First-principles data

optB86b-vdW on r²SCAN geometries predicts that La in solid solution in IrSi (Pnma, no. 62) (Δμi ≤ 0 and vacancy E_f ≥ 0 as the only bounds on the rich limits, no limits from other compounds) (remark: the same calculation in r2SCAN missed its lab check; may not be converged with the cell's size; this route is in doubt) has an Ir-rich equilibrium activation enthalpy of diffusion via V_Si, with its most stable site as the zero of energy of 1.82 eV and an activation energy for Si-vacancy-mediated diffusion at equilibrium under Si-rich conditions, referenced to the most stable site of 4.58 eV.
PBEsol on r²SCAN geometries predicts that K in solid solution in ZrSi2 (Cmcm, no. 63) (Δμi ≤ 0 and vacancy E_f ≥ 0 as the only bounds on the rich limits, no limits from other compounds) (remark: the same calculation in r2SCAN missed its lab check) has a Zr-rich equilibrium activation enthalpy of diffusion via V_Si, with its most stable site as the zero of energy of 0.81 eV and an activation energy for Si-vacancy-mediated diffusion at equilibrium under Si-rich conditions, referenced to the most stable site of 3.52 eV.